DFT results

HSE06 gives Cs$_{2}$AgInBr$_{5}$Cl in I4mm (remark: doubtful: it includes the strain energy of another functional's geometry) a Cs$_{2}$AgInBr$_{6}$–Cs$_{2}$AgInCl$_{6}$ mixing energy (Fm$\bar{3}$m endmembers as reference) of 1.499 meV atom⁻¹.